## α-potassium acid fluoride [I4/mcm]
DFT-PBEsol results
total (electronic + ionic) dielectric constant: 6

## monoclinic SnCdLi2Se2Te2 [C2], at the lattice parameters of Li2CdGeSe2Te2
DFT-r2SCAN results
total (electronic + ionic) dielectric constant: 9